{"formula": "Ag3VS2Se2", "sg": "Cmm2", "xc": "r²SCAN", "remark": "without LO-TO splitting", "highest Γ-point phonon frequency [cm⁻¹]": 399}
{"formula": "NaAlTe2", "sg": "P-3m1", "xc": "HSE", "computed energy gap [eV]": 1.29}
{"formula": "ErScO2", "sg": "R-3m", "xc": "GGA-PBEsol", "electronic DOS in a window of about ±0.2 eV centered on the Fermi energy [states/eV per atom]": 1.875, "Fermi-surface average of v_F [10⁵ m/s]": 0.647, "spin polarisation near the Fermi level [%]": -90.86, "largest single-site spin moment (m_max) [Bohr magnetons]": 2.646}
{"formula": "RbAlPH", "sg": "P63mc", "xc": "GGA-PBEsol", "bulk modulus B_0 [GPa]": 41}
{"formula": "ScPtPdIn", "sg": "F-43m", "case": "-3.6% biaxial strain in the (111) plane, other dimensions held", "xc": "MACE-MPA-0 (machine-learned potential)", "frequency of the lowest Γ-point optical mode (negative values denote imaginary frequencies) [cm⁻¹]": 90.61}
{"formula": "CaZnAgSi2", "sg": "I-4m2", "xc": "GGA-PBEsol", "frequency of the lowest Γ-point optical mode (negative values denote imaginary frequencies) [cm⁻¹]": 88.54, "phonon-limited basal-plane resistivity at 300 K [μΩ-cm]": 10.89, "ρ_c (phonon-limited, 300 K) [μΩ-cm]": 12.82, "λ_ep": 0.252, "mean free path of electrons at 300 K [nm]": 17.87}
{"formula": "BaPt3Cu2", "sg": "P6/mmm", "xc": "OFR2", "ΔE_f [eV atom⁻¹]": -0.53}
{"formula": "LiCo2GaO4", "sg": "I-42m", "xc": "GGA-PBEsol", "remark": "not the ground state", "V/N [Å³/atom]": 11.0}